Calculated properties

compound; space group; theory; bulk modulus [GPa]
KCuSe; Pnma; r2SCAN+rVV10; 28
CsTlGa2S4; C2/c; DFT (r2SCAN); 23
BiScCrO7; P-3; r2SCAN+rVV10; 49
Sr11YTi8O28; Cm; r2SCAN+rVV10; 156